Simulation summary

We ran r²SCAN on Ag at the Pt position in Rh7Pt intermetallic (Fm-3m) (site fraction 1/4) and found that its electronic DOS in a window of about ±0.4 eV centered on the Fermi energy is 1.367 states/eV per atom.

We ran HISS on the (10-11) surface of Ni4Zn (R-3m) (6.5 Å film) (remark: doubtful: it includes the strain energy of another functional's geometry) and found that its surface formation energy is 1.0 J m⁻².

When a neutral H interstitial defect in Sc3RhPd2Ga3 intermetallic (P-62m) (27-atom cell, chemical potentials of the pure elements) is calculated with PBEsol, the E_f is -0.1 eV.

We ran r²SCAN on F at the B position in vanadium boride V3B2 (P4/mbm) (site fraction 1/12) and found that its a-axis length is 5.728 Å, its lattice constant c is 3.026 Å, its avg. dopant–NN distance is 1.988 Å and its relative change in mean atomic volume is 1.629 %.

We ran HISS on CoRhTe2Br2 (Pm) and found that its effective mass of electrons is 0.45 m_e.

When Ti3PN (110) (Cmcm) (t_film = 9.1 Å) is calculated with PBEsol, the electronic DOS in a window of about ±0.2 eV centered on the Fermi energy is 0.761 states/eV per atom.

We ran HISS on the (100) surface of Rh4Co5 (I4/mmm) (7.7 Å film) (remark: doubtful) and found that its workfunction is 4.3 eV.

When a neutral W vacancy defect (site 3 of 4) in tantalum tungsten nitride TaW2N3 (P3m1) (calculated in a cell of 48 atoms) is calculated with r²SCAN, the electronic DOS in a window of about ±0.4 eV centered on the Fermi energy is 0.470 states/eV per atom.

We ran HISS on In2Ga3As2Sb3 (Imm2) and found that its computed direct band gap is 0.580 eV.

When the (001) surface of Cd4HgO5 (I4/m) (4.7 Å film) is calculated with N12 (remark: doubtful), the workfunction is 4.9 eV.

We ran PBEsol on the (100) surface of Sc4FeCo3 (I4/mmm) (8.7 Å film) and found that its surface formation energy is 2.0 J m⁻².

When the zirconium aluminum gallium nitride Zr6Al2GaN3 (C2/m) is calculated with PBEsol, the E_f is -1.2 eV atom⁻¹.

We ran r2SCAN+SOC on the (10-10) face of YScPt intermetallic (P-62m) (t_film = 6.1 Å) (remark: doubtful: it includes the strain energy of another functional's geometry) and found that its surface formation energy is 1.4 J m⁻².

When HfFeIr2Ni2Ga2 (P-4m2) is calculated with BEEF-vdW, the electronic DOS in a window of about ±0.4 eV centered on the Fermi energy is 0.556 states/eV per atom, the spin polarization near E_F is -36.46 % and the maximum spin magnetic moment on a single atom is 2.478 μB.

When a thin (110)-oriented layer of Co2Pt2NiAl intermetallic (about 8 Å thick, with copper in place of the outermost aluminum) is calculated with PBEsol, the net magnetization is 0.7 μB per atom.

When the (110) face of Sc2RuCo intermetallic (Fm-3m) (t_film = 4.4 Å) is calculated with AM05 (remark: doubtful: it includes the strain energy of another functional's geometry), the surface formation energy is 2.0 J m⁻².

When Y2Sc8AlGaN12 (Cm) is calculated with PET-OMat-S+D3(BJ) (machine-learned potential), the average volume per atom is 11 Å³ per atom.

We ran PBEsol on the (11-20) face of La4InGa3 intermetallic (R-3m) (t_film = 10.6 Å) (remark: doubtful: the cells may differ in a second way, such as a distortion that only some of them made, so their differences needn't come from the stated change) and found that its workfunction is 2.9 eV.

When a thin (100)-oriented layer of barium arsenide Ba2As (about 10 Å thick, with lanthanum in place of the outermost barium) is calculated with PBEsol, the workfunction is 2.2 eV.

When an atomically thin sheet of CdAt2 (R-3m) (4-layer) is calculated with HSE06+D3, the cleavage energy E_cl is 0.2 J m⁻².

We ran M06-HF on NbOBr3 (niobium oxytribromide) (P-421m) and found that its computed widest DOS gap near the Fermi level E_F is 8.870 eV and its computed E_gap (HOMO-LUMO) is 8.870 eV.

We ran vdW-DF3-opt2 on Y2RhSi3 (P63/mmc) and found that its electronic DOS in a window of about ±0.4 eV centered on the Fermi energy is 0.326 states/eV per atom.

We ran r²SCAN on Sr6Se2Te3S (Cm) and found that its E_f is -2.2 eV atom⁻¹.

When N at the O position (site 4 of 4) in GdInO3 (gadolinium indate) (P63cm) (site fraction 1/18) is calculated with HSE06 (remark: doubtful), the computed widest DOS gap near the Fermi level E_F is 2.435 eV.

We ran r2SCAN+rVV10 on Si substituting for Al (site 1 of 3) in Ag5Al3 (R3m) (1 in 12) (remark: doubtful) and found that its electronic DOS in a window of about ±0.4 eV centered on the Fermi energy is 0.252 states/eV per atom.

When Cd substituting for Au in Ba3Au2Zn2As4 (P-3m1) (1 in 6) is calculated with optB88-vdW (remark: doubtful: it includes the strain energy of another functional's geometry), the substitutional energy is 1.0 eV.

When alpha-gallium(III) oxide (0001) (t_film = 6.7 Å) is calculated with PBEsol, the surface formation energy is 1.0 J m⁻².

We ran r²SCAN on a neutral Nb vacancy in NbMo4Pt2Cu (P-4m2) (32-atom cell) and found that its mean outward relaxation of the nearest neighbours around the defect is -0.027 Å and its maximum atomic displacement in the host lattice is 0.200 Å.

When a thin (11-20)-oriented layer of strontium mercury oxide SrHgO2 (with a thickness of about 12 Å) is calculated with HSEsol, the electron affinity is 1.9 eV.

When Sc5AgSeS7 (R3m) is calculated with N12, the effective mass of electrons is 0.66 m_e.

When Si at the Ge position (site 1 of 3) in La2Cu4Ge3As (P4mm) (site fraction 1/9) is calculated with PBEsol, the electronic DOS in a window of about ±0.4 eV centered on the Fermi energy is 0.250 states/eV per atom.

We ran PET-MAD-S 1.6 (machine-learned potential) on a neutral Zr-on-Au antisite in Zr2AuAg intermetallic (P4mm) (32-atom cell, chemical potentials of the pure elements) and found that its E_f is 2.0 eV.